Simulation summary

tetragonal In₅P₂AsSb₂ in I-4m2 by GAM -> volume 31.8 Å³/atom
tetragonal Fr₂CsH₃ in I4/mmm by PET-MAD-S 1.6 (machine-learned potential) -> volume 32.7 Å³/atom
trigonal AlPbO₃ in P-31m, [11-20] axis strained uniaxially by -0.5% by PET-OMat-S (machine-learned potential) -> volume 15.6 Å³/atom
Ca2Li2HfSe5 in C2/m by MACE-MPA-0+D3(BJ) (machine-learned potential) -> volume 21.9 Å³/atom
orthorhombic ordered Ge₀.₅Si₂.₅C in Pmm2, [100] axis strained uniaxially by +2.4% by r2SCAN+SOC -> volume 15.1 Å³/atom
MgZn3Se2Te2 in P3m1 by PET-OMat-S+D3(BJ) (machine-learned potential) -> volume 26.5 Å³/atom
tetragonal LaCu₂BiO₂Se₂ in P4mm, biaxially strained by +0.5% in the (100) plane by MACE-MPA-0 (machine-learned potential) -> volume 18.3 Å³/atom
Ca2LaTaO6 in R-3 by r2SCAN -> volume 14.5 Å³/atom
monoclinic RbTaSI₄ in C2 by LDA -> volume 33.9 Å³/atom
trigonal RbHgAlF₆ in P312 by HISS+SOC -> volume 17.7 Å³/atom
tetragonal Ta₃In in P4/mmm by SCAN+rVV10 -> volume 18.3 Å³/atom
tetragonal Ca₄Pt₂FeNiN₂ in I4/mmm by PBEsol -> volume 16.9 Å³/atom